Calculated properties

HISS gives interstitial O near the interface in model 2 of a-SiO2 on a-InGaZnO4 (1.9 Å deep in the amorphous SiO2 measured from interface #2, number of bonds: 1 to O for charge +1 e, 1 to In and 1 to Si for charge -2 e) (remark: one site in one model; a metastable level in HSE06; includes a wider rearrangement of the stack; the defect moves or rebonds away from this site; not converged with the cell's size; the same calculation in HSE06 missed its lab check) a (0/-1) charge transition level above the VBM of amorphous InGaZnO4 of 2.23 eV and a (-1/-2) charge transition level above the VBM of amorphous InGaZnO4 of 1.60 eV.
r²SCAN gives N replacing O near the interface of an amorphous Al2O3 layer on amorphous InGaZnO4 (within non-crystalline InGaZnO4, 6.6 Å from interface no. 2) (remark: one site in one model; a metastable level in HSE06; the glass itself may hold the carrier; includes a wider rearrangement of the stack; the same calculation in HSE06 missed its lab check) a (0/-1) charge transition level above the VBM of amorphous InGaZnO4 of 0.35 eV.